DFT results

Compound & Case & Functional & Result \\
\hline
transition state of the first step in aqueous-phase Sc-N cleavage of the ScN model compound ScF$_{2}$(H$_{2}$O)-NHSc(OH)$_{2}$(H$_{2}$O) by F⁻ & 3 further explicit waters, etchant at 1 mol/L, a path on which the metal first binds the new group; at this point: Sc-F forms & ωB97M-V/SMD//B3LYP-D4 & Sc-N Wiberg bond order (bond to the leaving group) 0.41; intrinsic atomic orbital charge on the central Sc 1.43 e; intrinsic atomic orbital charge on the leaving N -1.04 e; Sc-F Wiberg bond order (forming bond) 0.13 \\
the transition state in the aqueous cleavage of the Sc-N bond of ScF2(H2O)-NHSc(OH)2(H2O) (a cluster model of ScN) by OH⁻ & 3 further explicit waters, etchant at 1 mol/L, hydrolysis; at this point: Sc-N breaks and H transfer & ωB97M-V/SMD//B3LYP-D4 & Sc-N Wiberg bond order (bond to the leaving group) 0.14; intrinsic atomic orbital charge on the central Sc 1.40 e; intrinsic atomic orbital charge on the leaving N -1.01 e \\
ScN cluster model ScF$_{2}$(H$_{2}$O)-NHSc(OH)$_{2}$(H$_{2}$O) in the intermediate state of its Sc–N bond-breaking reaction with HCl in water & 3 further explicit waters, etchant at 1 mol/L, its parts already together, a path on which the metal first binds the new group; at this point: with the bond whole and a new group other than water on the metal & ωB97M-V/SMD//B3LYP-D4 & Sc-N Wiberg bond order (bond to the leaving group) 0.48; intrinsic atomic orbital charge on the central Sc 1.31 e; intrinsic atomic orbital charge on the leaving N -1.00 e; Sc-Cl Wiberg bond order (new bond) 0.60 \\